Computed values

transition-state theory with Eckart tunneling on PBE0-D3(BJ)//ωB97X-D3(BJ) predicts that the gas-phase protolysis Zn(CH3)2 + HI → Zn(CH3)I + CH4 (remark: the same calculation in ωB97M-V missed its lab check on rates) has a log10 of the high-pressure-limit rate constant (cm³ molecule⁻¹ s⁻¹) at 100 °C of -14.9, a log10 of the high-pressure-limit rate constant (cm³ molecule⁻¹ s⁻¹) at 200 °C of -14.4, a log10 of the high-pressure-limit rate constant (cm³ molecule⁻¹ s⁻¹) at 300 °C of -14.1 and a log10 of the high-pressure-limit rate constant (cm³ molecule⁻¹ s⁻¹) at 400 °C of -13.8.
DD-r²SCAN gives Pt on Hf's site in HfZrO4 (Pc) (net spin 0 μB at charge -2 and 1 μB at charge -3, in a metastable form at charge -2) (remark: it has rearranged away from the named sites; one charge is never the lowest (negative U)) a triple acceptor level (2-/3-) above Ev of 4.42 eV and a triple acceptor level (2-/3-) below Ec of 1.92 eV.
HSE06 ΔSCF on r²SCAN+rVV10 geometries gives an Al atom (bonded to 3 C, and to O of the surface) of intact adsorbed AlEt3 on hydroxylated α-Al2O3(0001), with 15.3 bridging OH per nm² (coverage 0.73 per nm²) (remark: not checked against measurements) a XPS chemical shift of Al 2p3/2 relative to aluminum bonded to 3 C in gaseous triethylaluminum (TEA) of -2.31 eV.
r²SCAN+rVV10 predicts that a shorted metal-ferroelectric-metal structure of Pca2_1 HfO2(001) with C-terminated TaC(111) as top and bottom electrodes (8 cation planes thick, rock-salt TaC strained to fit the film, single domain, polarization counted from cubic fluorite, at the interface that the polarization points away from) (remark: not checked against measurements; an electrode reconstructed; an interface reacted) has a density of atomic contacts across the interface between film-side Hf and electrode-side C of 14.0 per nm², a smallest interatomic separation between film-side Hf and electrode-side C of 2.30 Å, an average contact length d_avg from hafnium in the film to carbon in the electrode of 2.52 Å, a density of atomic contacts across the interface between film-side Hf and electrode-side Ta of 20.4 per nm², a smallest interatomic separation between film-side Hf and electrode-side Ta of 3.33 Å and an average contact length d_avg from hafnium in the film to tantalum in the electrode of 3.76 Å.
ωB97M-V/SMD//B3LYP-D4 with 12 explicit outer waters plus a DLPNO-CCSD(T) correction found without them predicts that the aqueous equilibrium [Zr(OH)2(H2O)6]²⁺ + C2H5NO2 ⇌ [Zr(C2H5NO2)(OH)2(H2O)4]²⁺ + 2 H2O (ligand, in any protonation state: glycinate) (remark: not checked against measurements, and ωB97M-V/SMD's mean absolute error on binding constants is 1.8 log units) has a decadic logarithm of Keq at 25 °C of 1.3.
binary-encounter-Bethe (BEB) theory on Hartree-Fock orbitals with an ωB97M-V threshold predicts that gaseous Ti(OMe)3(SMe) (name: (methanethiolato)trimethoxotitanium) (remark: not checked against measurements; Hartree-Fock's electronic state may differ from DFT's) has a total electron-impact ionization cross section at 10 eV of 0.438 Å², a total electron-impact ionization cross section at 12 eV of 1.13 Å², a total electron-impact ionization cross section at 15 eV of 3.13 Å², a total electron-impact ionization cross section at 20 eV of 7.46 Å², a total electron-impact ionization cross section at 30 eV of 14.5 Å² and a total electron-impact ionization cross section at 50 eV of 20.6 Å².
r²SCAN+rVV10 gives acetic acid adsorbed on a free monolayer of MoS2, with one top S in 16 missing (coverage 0.72 per nm², intact) a net atoms-in-molecules (Bader) charge on the adsorbate of -0.02 e and an adsorbate-induced shift of the vacuum level of -0.30 eV.
r²SCAN-D4//PBE0-D3(BJ) predicts that the gas-phase reaction MgCp2(CO) → MgCp2 + CO (remark: not checked against measurements; a ligand is only loosely held) has a bond dissociation enthalpy at 298 K of 5.2 kJ/mol.
r²SCAN ΔSCF on r²SCAN+rVV10 geometries predicts that a C atom (bonded to 2 C and F; one of 2 alike) of intact adsorbed hexafluorobutadiene on pristine (010) facet of Pnma NiSi (smallest lattice constant b) (coverage = 0.89/nm2) (remark: not checked against measurements; the thin slab distorts; the surface is metastable, as it has a lower form; at best metastable, as a reacted form is lower) has a core-level C 1s binding-energy shift (relative to C bonded to 2 C and F in gaseous C4F6, after adding the adsorbate-free surface's work function) of -2.94 eV, an initial-state part of the C 1s shift (relative to C bonded to 2 C and F in gaseous C4F6, after adding the adsorbate-free surface's work function) of -0.24 eV and a final-state (screening) part of the C 1s shift (relative to C bonded to 2 C and F in gaseous C4F6, after adding the adsorbate-free surface's work function) of -2.70 eV.
LAK + defect scattering theory predicts that interstitial Cl in NbSi2 (P6222) (remark: not checked against measurements; a host atom left its site as it relaxed; another form has nearly the same energy) has a Tr(Δρ0)/(3c) (c → 0) of 81.1 μΩ cm per at.%.
RPBE + dilute-defect thermodynamics with r²SCAN vibrations gives interstitial Ca in Al4Ca (I4/mmm) (Ca-Ca dumbbell on Ca's site, oriented about ⟨001⟩) (remark: not checked against measurements) a log10 of the equilibrium defect site fraction (per lattice site) at 400 °C, on-stoichiometry of -24.7, a log10 of the equilibrium defect concentration per lattice site at 400 °C with 0.2 at.% excess Al of -27.0 and a log10 of the equilibrium defect concentration per lattice site at 400 °C with 0.2 at.% excess Ca of -14.2.
HSE06 on r²SCAN geometries predicts that an O atom (neighbours Ga at 1.85 Å (which has 4 O), Zn at 2.00 Å (4 O), Zn at 2.03 Å (3 O), In at 2.32 Å (5 O); 2.37 Å from the defect) at an O vacancy holding one H (charge -1; as H on metal; the missing O was bonded to 2 Ga and 2 Zn; nearest metals Ga at 1.8 Å, Ga at 2.2 Å, Zn at 2.4 Å, Zn at 2.6 Å and Zn at 2.9 Å) in In-Ga-Zn oxide (amorphous, 1:3:6 metal atomic ratio) (remark: such values missed their lab check; a learned potential made the glass; metals trap two of the electrons, and in HSE06 such forms are almost never as stable as charge +1) has an oxygen-17 quadrupolar coupling C_Q of -3.68 MHz and an EFG asymmetry parameter η of 0.43.